When C on Si's site next to interstitial F in 4H-SiC (space group P63mc) (on the hexagonal site of Si, net spin 1 μB at charge 0 and 0 μB at charge -1, in a metastable form at charge -1) is calculated with HSE06 (remark: one charge is never the lowest (negative U); the pair isn't bound at some charges; such values missed their lab check), the emission width at 0 K (hole capture at charge -1) is 0.56 eV.